Al$_2$Zr$_3$HfC$_2$ [P3m1], nitrogen substitutional on carbon (NC) (next to 6 Zr), 1 in every 8 substituted by HSE06 -> density of states within about 0.4 eV of the Fermi level 0.261 states/eV per atom
Mg4IrCu3 [P4/mmm], neutral Mg-on-Cu antisite (site 3 of 3), 32-atom cell by r2SCAN-L -> density of states within about 0.4 eV of the Fermi level 0.379 states/eV per atom
ZnAuYLa [P4mm] by r2SCAN -> density of states within about 0.4 eV of the Fermi level 0.798 states/eV per atom
GaPt$_5$As [P4/mmm] by r2SCAN -> density of states within about 0.4 eV of the Fermi level 0.210 states/eV per atom
WTa [P$\bar{1}$] by r2SCAN -> density of states within about 0.4 eV of the Fermi level 0.690 states/eV per atom
Sn$_2$In$_4$Au$_3$ [P3m1] by SG4 -> density of states within about 0.4 eV of the Fermi level 0.341 states/eV per atom
GaRhHfMg [F$\bar{4}$3m], neutral gallium monovacancy (VGa), cell size N$_{atoms}$ = 32 by HSEsol -> density of states within about 0.4 eV of the Fermi level 0.409 states/eV per atom
C15 ZrMo2 [Fd-3m], neutral Zr vacancy, 24-atom cell by WC -> density of states within about 0.4 eV of the Fermi level 0.872 states/eV per atom
Pt5Cu [P4/mmm], neutral Cu vacancy, 24-atom cell by HSE06 -> density of states within about 0.4 eV of the Fermi level 1.006 states/eV per atom
ZnRuMnV [F$\bar{4}$3m] by r2SCAN (remark: doubtful) -> density of states within about 0.4 eV of the Fermi level 0.622 states/eV per atom, spin polarisation near the Fermi level -42.50 %, largest spin moment on one atom 3.329 μB
Ta6W5Al [C2/m], neutral Ta vacancy (next to 2 Al, 6 Ta and 6 W), 24-atom cell by PBEsol -> density of states within about 0.4 eV of the Fermi level 0.744 states/eV per atom
Ga$_4$NiPd$_2$Ca [R$\bar{3}$m] by HSE06 -> density of states within about 0.4 eV of the Fermi level 0.311 states/eV per atom